ZrWB2 (Amm2) was studied in r²SCAN, where its elastic stiffness constant C11 equals 520 GPa, its elastic stiffness constant C12 equals 154 GPa, its elastic stiffness constant C13 equals 147 GPa, its elastic stiffness constant C22 equals 478 GPa, its elastic stiffness constant C23 equals 164 GPa and its elastic stiffness constant C33 equals 370 GPa.

Ca3Cu2Ga7 (R-3m) was studied in r²SCAN, where its elastic stiffness constant C11 equals 122 GPa, its elastic stiffness constant C12 equals 38.2 GPa, its elastic stiffness constant C13 equals 39.5 GPa, its elastic stiffness constant C33 equals 140 GPa, its elastic stiffness constant C44 equals 45.9 GPa and its elastic stiffness constant C14 equals -4.6 GPa.

Within r²SCAN, Ca4MgIr (C2/c) (remark: elastically unstable) is found to have an elastic stiffness constant C46 of 4.1 GPa.

Within r2SCAN+U, BaVOF4 (Pca21) is found to have an elastic stiffness constant C11 of 134 GPa, an elastic stiffness constant C12 of 42.8 GPa, an elastic stiffness constant C13 of 36.9 GPa, an elastic stiffness constant C22 of 59.9 GPa, an elastic stiffness constant C23 of 44.1 GPa and an elastic stiffness constant C33 of 121 GPa.